When the reaction O-SiMe3* + Zr(NMe2)4 → O-Zr(NMe2)3* + SiMe3(NMe2) (inhibitor's displacement; following O-H* + SiMe3(NMe2) → O-SiMe3* + HNMe2; the grafted Si is bonded to one O of the surface) on OH-terminated α-cristobalite SiO₂(101), 4.9 single SiOH/nm² (1.63 nm² cell) is calculated with RPBE//r2SCAN+rVV10 (remark: not checked against measurements; includes a rearrangement after desorption; other bonds change too), the energy needed to release the adsorbed product into the gas phase is -1.92 eV.